formula; symmetry; system; functional; IP [eV]; experiment
KAg2AsO4; I-42m; (100) surface, 14.7 Å film; revPBE+D3(BJ); 5.1; -
B4N3P; R-3m; sheet, 2 layers; r²SCAN+D3(BJ); 6.2; -
ZrSiS; P4/nmm; (100) surface, 7.0 Å film; r2SCAN; 4.9; -
Ga2AlPAs2; Imm2; (010) surface, 6.0 Å film; PBE; 5.4; -
trigonal Li3LaPSb(11-20) surface; P3m1; 8.9 Å thin film; HSE06; 4.1; -
In2NP; Pmc21; (110) surface, 6.6 Å film; WC; 5.2; -
chalcopyrite-type ZnSnSb2(1 1 0) surface; -; 4.4 Å thin film; PBEsol; 4.8; -
fluorite CdF2(1 1 0) surface; -; 3.8 Å thin film; PBEsol; 7.8; CdF2 (Fm-3m): ionisation energy 11.7 eV (photoemission threshold, UPS)